With r2SCAN meta-GGA, we obtain for Mn at the Σ9 (221)[1-10] symmetric tilt grain boundary in fcc Ir (substituting for Ir, 2.25 solute atoms per nm²) a d_min(Mn-Ir) of 2.65 angstrom, a net Bader charge of the Mn solute atom of 1.05 e, a normal expansion relative to the clean grain boundary of -0.02 angstrom and a manganese solute magnetic moment of 3.53 Bohr magnetons.